{"formula": "regular Si-O bond near the interface of HfO2/nitrided SiO2 on Si(001)", "case": "1.4 Å into the amorphous SiO2 from interface 2, the first interface of SiO2 with HfO2, total charge 0, reaction: Si-O + H2O → Si-OH + H-O", "xc": "r²SCAN+rVV10", "remark": "one path at one site in one model; not checked against measurements", "transition-state energy relative to the isolated neutral site and gas-phase H2O [eV]": 0.58, "E_FS relative to neutral site + H2O(g) [eV]": 0.17}